First-principles data

A Ga atom (bonded to 5 O and 1 H; to 6 O without the defect; 2.19 Å from the defect) at an O vacancy holding one H (charge -1; as H on metal; the missing O was bonded to 3 Ga; nearest metals Ga at 2.0 Å, Ga at 2.2 Å, Ga at 2.2 Å, Ga at 3.4 Å and In at 3.5 Å) in In-Ga-O in the amorphous phase (In:Ga at. ratio 1:5) was studied in DFT (r2SCAN) (remark: such values missed their lab check; a learned potential made the glass; it may ionize in a larger cell; metals trap two of the electrons, and in HSE06 such forms are almost never as stable as charge +1), where its ⁷¹Ga quadrupole coupling C_Q (eQV_zz/h) equals -14.6 MHz and its quadrupolar asymmetry parameter η_Q equals 0.64.